DFT results

Ni (space group Fd-3m) | DFT-LDA (remark: doubtful) | ρ: 9.245 g/cm^3 [measured: Ni (α): density = 8.9 g/cm³ (293 K)]
Ge3Ni2Pt2Si (space group Pm), biaxial ε∥ = -2%, (001) plane | GGA-PBEsol | longest Ni bond length in the first coordination shell: 2.844 angstrom | lattice strain perpendicular to the (001) planes: 2.465 %
HfSe8Sn2Zr, isolated sheet, fixed HfZrSn2S8 cell | r²SCAN | harmonic average of the effective mass of holes over crystal directions: 0.264 m_0
AgBiCuSn (space group Pmm2) | PET-OMat-S (machine-learned potential) | E_f: 0.08 eV per atom